Computed values

| Crystal | Space group | Case | Method | Remark | Surface formation energy [J m-2] |
|---|---|---|---|---|---|
| Ta2AsP | Imm2 | (100) surface, 10.1 Å film | DFT (PBEsol) | - | 2.7 |
| AgCoAl | I4mm, tetragonal | (110) facet, 8.2 Å thick | MACE-MPA-0 (machine-learned potential) | - | 1.4 |
| fcc Li | - | (001) facet, 6.5 Å thick | PET-OMat-S (machine-learned potential) | - | 0.4 |
| TaNbC | P3m1 | (11-20) surface, 7.8 Å film | DFT (PBE) | doubtful: it includes the strain energy of another functional's geometry | 3.3 |
| tetragonal HfO2 | - | (100) facet, 3.6 Å thick | DFT-LDA | doubtful: it includes the strain energy of another functional's geometry | 1.3 |
| In2GaAs2Sb | Imm2, orthorhombic | (010) facet, 6.4 Å thick | DFT (PBEsol) | - | 0.6 |
| LiCd | Fd-3m | (001) surface, 11.3 Å film | BLYP | doubtful: it includes the strain energy of another functional's geometry | 0.4 |
| V2HfTa2C5 | Immm | (010) surface, 4.4 Å film | DFT (PBEsol) | - | 1.8 |